First-principles data

Hf4Zr3N7 (space group R-3m, no. 166), under +1.5% shear between [0001] and [1-100] by PET-OMAD-S (machine-learned potential) → energy difference ΔE with respect to the unstrained lattice 1.542 meV atom⁻¹, stress in shear 2.855 GPa
CuAu-ordered copper indium diselenide, uniaxial ε_[001] = +3%, ε⊥ = 0 by optB88-vdW → energy difference ΔE with respect to the unstrained lattice 4.639 meV atom⁻¹, tension-positive uniaxial stress 1.849 GPa
Hf3Zr2C5 (space group C2/m, no. 12), -0.8% uniaxial deformation along [001] by PET-OMat-S (machine-learned potential) → energy difference ΔE with respect to the unstrained lattice 0.903 meV atom⁻¹, tension-positive uniaxial stress -2.875 GPa
BiSb3Se3Te3 (space group R3m, no. 160), -0.75% (001) biaxial strain by rev-vdW-DF2 → energy difference ΔE with respect to the unstrained lattice 0.924 meV atom⁻¹, direction-averaged in-plane stress σip (positive for tension) -0.585 GPa
Fe2Ni5 (space group C2/m, no. 12), +1.5% (001) biaxial strain by MEAM (force field) → energy difference ΔE with respect to the unstrained lattice 4.178 meV atom⁻¹, direction-averaged in-plane stress σip (positive for tension) 3.867 GPa
ZnCdSSe (space group Pm, no. 6), -2% uniaxial deformation along [010] by PET-OMAD-S+D3(BJ) (machine-learned potential) → energy difference ΔE with respect to the unstrained lattice 1.812 meV atom⁻¹, tension-positive uniaxial stress -1.275 GPa
Y3Si6N11 (space group P4bm, no. 100), +1.5% (001) biaxial strain by MACE-MPA-0+D3(BJ) (machine-learned potential) → energy difference ΔE with respect to the unstrained lattice 5.857 meV atom⁻¹, direction-averaged in-plane stress σip (positive for tension) 5.192 GPa
Ga4Al4N5P3 (space group Pm, no. 6), -2.25% uniaxial deformation along [001] by DFT-PBE → energy difference ΔE with respect to the unstrained lattice 4.664 meV atom⁻¹, tension-positive uniaxial stress -4.636 GPa
sodium peroxide (space group P-62m, no. 189), ε_biax = -2.4% in the (11-20) plane, all other strains zero by MACE-MPA-0 (machine-learned potential) → energy difference ΔE with respect to the unstrained lattice 6.521 meV atom⁻¹, direction-averaged in-plane stress σip (positive for tension) -3.488 GPa
AlGaO3 (space group R-3, no. 148), ε_biax = +3% in the (0001) plane, all other strains zero by PET-OMat-S (machine-learned potential) → energy difference ΔE with respect to the unstrained lattice 27.14 meV atom⁻¹, direction-averaged in-plane stress σip (positive for tension) 14.39 GPa
Ba3Zr2TiO9 (space group P4/mmm), -0.5% uniaxial strain along [110] by rigid-ion Morse (force field) → energy difference ΔE with respect to the unstrained lattice 0.272 meV atom⁻¹, tension-positive uniaxial stress -1.232 GPa
tetragonal SiS2 (space group I-42d), -3% uniaxial strain along [100] by DFT-PBEsol → energy difference ΔE with respect to the unstrained lattice 1.924 meV atom⁻¹, tension-positive uniaxial stress -0.933 GPa